Calculated properties

Q: What does DFT (r2SCAN) give for the neutral gold vacancy (V_Au) (site 1 of 2) in BiIn₁₀Au₄ (space group No. 2) (30 atoms/cell)?
A: The mean radial shift ⟨Δr⟩ of the defect's first neighbours (negative if inward) is -0.135 Å and the greatest distance moved by any host atom is 0.369 Å.

Q: What does HISS give for La₂OSe₂ (space group No. 36)?
A: The calculated direct band gap is 3.292 eV.

Q: What does hybrid DFT (HSE06) give for IrPtNi2Al4 (space group I4mm) (remark: doubtful: it includes the strain energy of another functional's geometry)?
A: The formation energy per atom is -0.9 eV/atom.

Q: What does hybrid DFT (HSE06) give for tantalum replacing hafnium (Ta_Hf) in a sheet of HfSHBr (site fraction 1/9) (remark: doubtful)?
A: The E_vac − E_CBM is 4.5 eV.

Task: estimate the DFT (r2SCAN) result for the (010) surface of Bi₂Sr₂O₂Se₃ (space group No. 12) (8.1 Å thick layer).
Answer: VBM depth below vacuum 4.6 eV

Q: What does DFT (PBEsol) give for tantalum replacing molybdenum (Ta_Mo) in Mo₃Zn₂O₈ (space group No. 186) (site fraction 1/6) (remark: doubtful: this method may have relaxed the cell to another structure than the given one)?
A: The lattice constant a is 5.797 Å, the cell parameter along the c axis is 10.35 Å, the mean dopant–neighbour distance over the 6 closest atoms is 2.027 Å and the volume change per atom is 0.729 %.

Task: estimate the DFT (PBEsol) result for the (100) surface of CdSrBaAs₂ (space group No. 36) (9.0 Å thick layer).
Answer: surface energy σ 0.9 J m⁻²

Q: What does DFT (r2SCAN) give for silver replacing copper (Ag_Cu) in Al₂CuPt₃ (space group No. 123) (site fraction 1/4)?
A: The average DOS within approximately ±0.4 eV of the Fermi level is 0.295 states/eV per atom.

Task: estimate the hybrid DFT (HSE06) result for Zn26Cd (space group C2/m).
Answer: average DOS within approximately ±0.4 eV of the Fermi level 0.173 states/eV per atom

Task: estimate the hybrid DFT (HSE06) result for silicon replacing tin (Si_Sn) in Sn₃La₅O (space group No. 193) (site fraction 1/12).
Answer: ΔE_sub 0.5 eV

Task: estimate the DFT (r2SCAN) result for palladium replacing ruthenium (Pd_Ru) in CoRu₂ (space group No. 164) (site fraction 1/18).
Answer: lattice constant a 2.655 Å, cell parameter along the c axis 6.366 Å, mean dopant–neighbour distance over the 12 closest atoms 2.680 Å and volume change per atom 0.310 %

Task: estimate the DFT (PBEsol) result for a neutral Au interstitial in CaAu7 (space group Fm-3m) (32-atom cell, Ca-rich) (remark: doubtful).
Answer: ΔEf 2.2 eV

Task: estimate the DFT (r2SCAN) result for the neutral indium vacancy (V_In) (site 4 of 4) in ordered InAs₀.₈₇₅Sb₀.₁₂₅ (space group No. 146) (relative to the pure elements, supercell of 32 atoms).
Answer: ΔEf 2.2 eV

Task: estimate the DFT (r2SCAN) result for the (110) surface of RbKCl2 (space group Fm-3m) (10.8 Å film).
Answer: VBM depth below vacuum 5.8 eV

Task: estimate the DFT (r2SCAN) result for GaBa₄ (space group No. 87).
Answer: lattice constant a 11.00 Å, cell parameter along the c axis 4.217 Å, D_calc 4.031 g cm⁻³, average nearest-neighbor distance ⟨dNN⟩ 3.464 Å and shortest interatomic distance 3.464 Å

Q: What does mBEEF give for the neutral aluminum vacancy (V_Al) (site 2 of 2) in Al₃Ru₄Ti (space group No. 139) (relative to the pure elements, supercell of 32 atoms) (remark: doubtful: it includes the strain energy of another functional's geometry)?
A: The ΔEf is 5.0 eV.

Q: What does r2SCAN-L give for the neutral aluminum vacancy (V_Al) (next to 12 Al, 1 Fe and 1 La) in Al₁₁FeLa (space group No. 2) (26 atoms/cell)?
A: The average DOS within approximately ±0.4 eV of the Fermi level is 0.466 states/eV per atom.

Q: What does PET-MAD-S 1.6 (machine-learned potential) give for magnesium replacing silicon (Mg_Si) in A15 Nb₃Si (site fraction 1/8)?
A: The ΔE_sub is 2.6 eV.

Q: What does DFT (PBEsol) give for ZrBiLaSrO₆ (space group No. 146)?
A: The c11 is 192.4 GPa, the c12 is 112.3 GPa, the c13 is 53.51 GPa, the c33 is 92.76 GPa, the c44 is 36.46 GPa and the highest phonon frequency at q = 0 for the cell used in the calculation is 618.8 cm^-1.

Task: estimate the DFT (PBEsol) result for the (100) surface of RuMg₃ (space group No. 139) (6.1 Å thick layer) (remark: doubtful: the cell's symmetry or starting geometry may have kept it from a lower structure).
Answer: surface energy σ 1.2 J m⁻²

Task: estimate the DFT (LDA) result for Co₈N (space group No. 225).
Answer: average DOS within approximately ±0.4 eV of the Fermi level 1.163 states/eV per atom, DOS spin polarization near EF -46.00 % and maximum local spin moment 1.834 Bohr magnetons

Task: estimate the MACE-MPA-0 (machine-learned potential) result for SnMgKCsS₄ (space group No. 23).
Answer: formation energy per atom -1.0 eV/atom

Q: What does DFT (r2SCAN) give for SnCrO₄ (space group No. 119)?
A: The formation energy per atom is -1.9 eV/atom.

Q: What does SCAN+rVV10 give for sulfur replacing arsenic (S_As) (site 4 of 4) in Al₂Ga₅As₄Sb₃ (space group No. 8) (site fraction 1/12)?
A: The calculated ε(lowest unoccupied) − ε(highest occupied) is 0.000 eV.